crystal & space group & system & theory & calculated smallest direct gap [eV] \\
\hline
NaCdP & F-43m, cubic & at the lattice parameters of NaCdAs & DFT (r2SCAN) & 0.261 \\
CsNa2LaI6 & R3 & - & DFT (r2SCAN) & 3.458 \\